Q: What does rev-vdW-DF2 give for the reaction CHCHCCHC* → CHCHCCH* + C* on Rh(100) (remark: this method missed its lab check)?
A: The activation energy (Ea) relative to the adsorbed reactant state is 1.01 eV.

Task: estimate the RPBE//rev-vdW-DF2 result for the N2O* → NO* + N* step on iridium(111) carrying 2.5 preadsorbed N,N'-dimethylacetamidinate (Me-amd) ligands per nm² (1.61 nm² cell, Me-amd: N,N'-dimethylacetamidinate) (remark: the barrier may be too high, as the path starts above the reactants' lowest state).
Answer: activation energy (Ea) relative to the adsorbed reactant state 0.69 eV, Ea of the reverse step, with the products adsorbed apart as the reference 1.98 eV and transition-state energy referenced to the vapour-phase reactant 0.64 eV